Crystal  Case  Method  d(Ga–O) at the TS (bond formed) [Å]  d(C–Zn) at the TS (bond formed) [Å]  Transition-state interatomic distance of the Ga–C bond broken in the reaction [Å]  Lower bound on the imaginary vibrational wavenumber of the transition state [cm⁻¹]
bare wurtzite ZnO(10-10)  reaction GaMe3 → GaMe2* + Me* (dissociative adsorption), 1.34 nm² cell  r²SCAN+rVV10  1.96  2.04  2.54  55